At the LDA level, Al2CoCu [P4/mmm] (+0.8% uniaxial strain along [110]) (remark: without LO-TO splitting) shows a highest optical phonon frequency at Γ of 385 cm⁻¹.

At the PBE level, rock-salt ScBi [Fm3̄m, No. 225] (remark: without LO-TO splitting) shows a highest optical phonon frequency at Γ of 183 cm⁻¹.

At the PBEsol level, ordered Hg₀.₅Zn₀.₅Se [P3m1, No. 156] (uniaxial strain ε = -2% along [0001]) (remark: without LO-TO splitting) shows a highest optical phonon frequency at Γ of 213 cm⁻¹.

According to GFN1-xTB (tight binding), SbGa₄P₃As₂ [R3m, No. 160] (remark: without LO-TO splitting) has a highest optical phonon frequency at Γ of 331 cm⁻¹.

At the PET-OMAD-S (machine-learned potential) level, the aluminum selenide AlSe [I4/mcm, No. 140] (remark: without LO-TO splitting) shows a highest optical phonon frequency at Γ of 405 cm⁻¹.

At the PBEsol level, GaAlPN [Pmm2, No. 25] (remark: without LO-TO splitting) shows a highest optical phonon frequency at Γ of 577 cm⁻¹.

At the PBEsol level, GaBNSb [Pmn2₁, No. 31] (remark: without LO-TO splitting) shows a highest optical phonon frequency at Γ of 908 cm⁻¹.

According to MACE-MPA-0 (machine-learned potential), intermetallic MnFeNi₆ [Fm3̄m, No. 225] (remark: without LO-TO splitting) has a highest optical phonon frequency at Γ of 292 cm⁻¹.